DFT results

Calculations on TiZnN₂ (space group No. 122) (lattice parameters set to ZnHfN₂ values) with hybrid DFT (HSE06) yield a calculated band gap of 2.64 eV. Calculations on Mg4AlNbO8 (space group F-43m) with hybrid DFT (HSE06) yield a calculated band gap of 5.34 eV. Experimentally, YC2 (CaC2 type (C11a), body-centred tetragonal, I4/mmm) has a band gap of 0 eV (a metal, no gap). Calculations on YC2 (space group Cmmm) with r2SCAN+SOC yield a calculated band gap of 0.00 eV. With HSEsol, we obtain for YTeI (space group No. 129) a calculated band gap of 1.42 eV. Calculations on Ga₂Mg (space group No. 191) with DFT (r2SCAN) yield a calculated band gap of 0.00 eV. Calculations on PbSe₂ (space group No. 205) (-1.2% (111) biaxial strain) with DFT (r2SCAN) yield a calculated band gap of 0.59 eV. With B3PW91, we obtain for CuLuO₂ (space group No. 166) ((101̄0)-plane biaxial strain: +2%, cell clamped out of plane) a calculated band gap of 3.99 eV. With hybrid DFT (HSE06), we obtain for PtNiO₃ (space group No. 148) a calculated band gap of 3.54 eV. With DFT (PBEsol), we obtain for InFeBr6 (space group P-1) a calculated band gap of 0.38 eV. With DFT (LDA), we obtain for Rb₂TeBr₃Cl₃ (space group No. 8) a calculated band gap of 1.81 eV. Calculations on MoTa₅CN₅ (space group No. 156) with DFT (LDA) yield a calculated band gap of 0.00 eV. Calculations on ZnCuAg₂ (space group No. 12) with DFT (PBEsol) yield a calculated band gap of 0.00 eV. When SnCdCu2Se4 (I-42m) is measured, the band gap is 0.96 eV (tetragonal). Calculations on stannite-type SnCdCu₂Se₄ with hybrid DFT (HSE06) yield a calculated band gap of 0.71 eV. With hybrid DFT (HSE06), we obtain for RbLiCl2 (space group P4/nmm) (+0.8% uniaxial strain along [001]) a calculated band gap of 6.09 eV. With DFT (PBEsol), we obtain for rhombohedral GdOF a calculated band gap of 3.39 eV. Calculations on Pt₅ScS (space group No. 123) with HSE03+SOC yield a calculated band gap of 0.00 eV.